Crystal; Symmetry; Case; Method; Bader charge of the P atom (defect charge +2) [e]; Bader charge of the P atom (defect charge +1) [e]; Bader charge of the P atom (defect charge 0) [e]
Al2SbAs; P-4m2; P on Al's site, an ordered alloy; r2SCAN+rVV10; -0.33; -0.25; -0.19